Simulation summary

Calculations on the reaction Ir(CH2CHCH2)(CO)3* → Ir(CH2CHCH2)(CO)2* + CO* on Ir(211) precovered with 7.7 NH per nm² (1.82 nm² cell) with rev-vdW-DF2 yield a breaking Ir-C bond distance at the TS of 2.33 Å, a ν‡ (magnitude of the imaginary frequency, fixed slab) of 96 cm-1, a net adsorbate charge at the transition state from Bader analysis of -0.67 e and a ZPE difference between transition state and initial state of -0.01 eV.